Computed values

r²SCAN gives Hf36AgSi17C18 (space group P-6m2) (no spin) a density ρ of 10.73 g/cm3, a cohesive energy Ec of 7.05 eV atom⁻¹ and a DOS at the Fermi level of 0.377 per eV per atom.
r²SCAN gives Fe₁₃Co₃ intermetallic (space group P4/mmm) a density ρ of 8.16 g/cm3, an E_hull (compound itself excluded from the hull) of 6 meV atom⁻¹, a cohesive energy Ec of 4.77 eV atom⁻¹ and a DOS at the Fermi level of 0.45 per eV per atom.
r2SCANh predicts that hafnium titanium nitride (HfTi₂N₄) (space group Cmcm) has a density ρ of 7.67 g/cm3 and an E_hull (compound itself excluded from the hull) of 17 meV atom⁻¹.
r²SCAN predicts that Ru₃Ir₅ intermetallic (space group I4̄m2) has a density ρ of 18.85 g/cm3, an E_hull (compound itself excluded from the hull) of -1 meV atom⁻¹, a cohesive energy Ec of 6.84 eV atom⁻¹ and a DOS at the Fermi level of 0.82 per eV per atom.
r²SCAN predicts that aluminum (Al) (ISPIN = 1) has a density ρ of 2.82 g/cm3, a cohesive energy Ec of 3.59 eV atom⁻¹ and a DOS at the Fermi level of 0.372 per eV per atom. Experiment gives Al (Fm-3m) a density of 2.7 g/cm³ (cast). Experiment gives Al (fcc, Fm-3m) a cohesive energy of 3.36 eV per atom.
r²SCAN predicts that palladium gallium phosphide (Pd₅GaP) (space group P4/mmm) has a density ρ of 10.17 g/cm3, an E_hull (compound itself excluded from the hull) of -18 meV atom⁻¹, a cohesive energy Ec of 4.40 eV atom⁻¹ and a DOS at the Fermi level of 0.12 per eV per atom.
r²SCAN predicts that Mg4ZnO5 (space group I4/m) has a density ρ of 4.30 g/cm3, an E_hull (compound itself excluded from the hull) of 17 meV atom⁻¹ and a cohesive energy Ec of 4.94 eV atom⁻¹.
r²SCAN predicts that calcium gallium lead nitride (Ca₂GaPbN) (space group P2₁/m) has a density ρ of 5.64 g/cm3, an E_hull (compound itself excluded from the hull) of 28 meV atom⁻¹, a cohesive energy Ec of 3.68 eV atom⁻¹ and a DOS at the Fermi level of 0.18 per eV per atom.
r²SCAN predicts that zirconium tin oxide (ZrSnO₄) (space group Cmmm) has a density ρ of 6.05 g/cm3, an E_hull (compound itself excluded from the hull) of 41 meV atom⁻¹ and a cohesive energy Ec of 6.12 eV atom⁻¹.
r²SCAN predicts that DyMg₂In₃ intermetallic (space group Cmmm) has a density ρ of 6.57 g/cm3, an E_hull (compound itself excluded from the hull) of 16 meV atom⁻¹ and a DOS at the Fermi level of 0.37 per eV per atom.
r²SCAN predicts that titanium tin oxide (Ti₃Sn₇O₂₀) (space group Cmmm) has a density ρ of 6.18 g/cm3, an E_hull (compound itself excluded from the hull) of 30 meV atom⁻¹ and a cohesive energy Ec of 5.40 eV atom⁻¹.
r²SCAN gives RhSn₂ intermetallic (space group I4/mcm) a density ρ of 9.56 g/cm3, an E_hull (compound itself excluded from the hull) of 51 meV atom⁻¹, a cohesive energy Ec of 4.34 eV atom⁻¹ and a DOS at the Fermi level of 0.39 per eV per atom. As measured, RhSn2 (CoGe2 type) has a density of 9.39 g/cm³ (low-temperature form).
r²SCAN predicts that Y2ZrO5 (space group Cmc21) has a density ρ of 4.63 g/cm3, an E_hull (compound itself excluded from the hull) of 49 meV atom⁻¹ and a cohesive energy Ec of 7.30 eV atom⁻¹.
r²SCAN predicts that EuY intermetallic (space group R3m) has a density ρ of 5.47 g/cm3, an E_hull (compound itself excluded from the hull) of 35 meV atom⁻¹, a cohesive energy Ec of 3.12 eV atom⁻¹ and a DOS at the Fermi level of 0.92 per eV per atom.
r2SCAN+rVV10 predicts that MnGeI₄ (space group C2/m) has a density ρ of 5.09 g/cm3, an E_hull (compound itself excluded from the hull) of 1 meV atom⁻¹ and a cohesive energy Ec of 2.78 eV atom⁻¹.
r²SCAN gives Ni2CuSn (space group Fm-3m) a density ρ of 9.61 g/cm3, an E_hull (compound itself excluded from the hull) of 39 meV atom⁻¹, a cohesive energy Ec of 4.21 eV atom⁻¹ and a DOS at the Fermi level of 0.51 per eV per atom.